{"compound": "the gas-phase dissociation LuBr → Lu + Br", "method": "B2GP-PLYP-D3(BJ)//ωB97X-D3(BJ)", "remark": "not checked against measurements; includes a large, rough spin-orbit shift; an atom's spin-orbit lowering may be too small", "energy required to break the bond at T = 0 K [eV]": 5.06}
{"compound": "gas-phase dissociation ZnMe(SMe) → ZnMe + SMe", "method": "PBE0-D3(BJ)//ωB97X-D3(BJ)", "remark": "not checked against measurements", "energy required to break the bond at T = 0 K [eV]": 3.30}
{"compound": "the gas-phase dissociation SnOI2 → SnI2 + O", "method": "PBE0-D3(BJ)//ωB97X-D3(BJ)", "remark": "not checked against measurements", "energy required to break the bond at T = 0 K [eV]": 2.43}
{"compound": "the gas-phase dissociation CH2ClI → CH2I + Cl", "method": "r²SCAN-D4//ωB97X-D3(BJ)", "remark": "not checked against measurements", "energy required to break the bond at T = 0 K [eV]": 3.20}
{"compound": "removal of one bromine atom from an isolated SiFBr molecule to leave SiF", "method": "PBE0-D3(BJ)//ωB97X-D3(BJ)", "remark": "not checked against measurements", "energy required to break the bond at T = 0 K [eV]": 3.91}
{"compound": "MnI → Mn + I (gas phase)", "method": "CCSD(T)//ωB97X-D3(BJ)", "remark": "not checked against measurements; includes a large, rough spin-orbit shift", "energy required to break the bond at T = 0 K [eV]": 2.15}
{"compound": "removal of one bromine atom from an isolated SiHFBr2 molecule to leave SiHFBr", "method": "CCSD(T)//ωB97X-D3(BJ)", "remark": "not checked against measurements", "energy required to break the bond at T = 0 K [eV]": 4.05}
{"compound": "the gas-phase dissociation Hdmpd → (CH3)2CCHCCH2 + CH3", "system": "parent molecule: 2,4-dimethyl-1,3-pentadiene", "method": "CCSD(T)//ωB97X-D3(BJ)", "remark": "not checked against measurements", "energy required to break the bond at T = 0 K [eV]": 3.74}
{"compound": "gas-phase dissociation GeMe3(NHtBu) → GeMe3 + NHtBu", "method": "ωB97M-V//ωB97X-D3(BJ)", "remark": "not checked against measurements", "energy required to break the bond at T = 0 K [eV]": 3.53}
{"compound": "gas-phase dissociation Ir(C5Me5)(cod) → Ir(C5Me5) + cod", "system": "cod: 1,5-cyclooctadiene", "method": "PBE0-D3(BJ)//ωB97X-D3(BJ)", "remark": "not checked against measurements; a ground state's spin is unsure", "energy required to break the bond at T = 0 K [eV]": 5.28}
{"compound": "gas-phase dissociation GeHMeCl → GeHCl + CH3", "method": "B2GP-PLYP-D3(BJ)//ωB97X-D3(BJ)", "remark": "not checked against measurements", "energy required to break the bond at T = 0 K [eV]": 1.76}
{"compound": "gas-phase dissociation MoO2(OiPr) → MoO(OiPr) + O", "method": "r²SCAN-D4//ωB97X-D3(BJ)", "remark": "not checked against measurements", "energy required to break the bond at T = 0 K [eV]": 6.58}
{"compound": "gas-phase dissociation ZrCl3(dmp) → ZrCl2(dmp) + Cl", "system": "dmp: 3-dimethylaminopropyl", "method": "PBE0-D3(BJ)//ωB97X-D3(BJ)", "remark": "not checked against measurements", "energy required to break the bond at T = 0 K [eV]": 4.84}
{"compound": "removal of PF3 from gaseous Ru(CO)2(PF3) to leave Ru(CO)2", "method": "PBE0-D3(BJ)//ωB97X-D3(BJ)", "remark": "not checked against measurements", "energy required to break the bond at T = 0 K [eV]": 1.64}
{"compound": "the gas-phase dissociation CH3OO → OCH3 + O", "system": "parent molecule: methylperoxyl radical", "method": "PBE0-D3(BJ)//ωB97X-D3(BJ)", "remark": "not checked against measurements", "energy required to break the bond at T = 0 K [eV]": 2.60}
{"compound": "gas-phase dissociation ZnCl2(thf) → ZnCl2 + THF", "system": "thf: tetrahydrofuran", "method": "r²SCAN-D4//ωB97X-D3(BJ)", "remark": "not checked against measurements", "energy required to break the bond at T = 0 K [eV]": 0.79}